First-principles data

formula, space group, system, method, result
(1 1 0) AuSnBi surface, F-43m, film 4.8 angstroms in thickness, DFT-HSE06, density of states within about 0.2 eV of the Fermi energy 0.347 states/eV per atom
Zn2SSe, Pmc2_1, -, DFT-PBEsol, computed electronic band gap 1.62 eV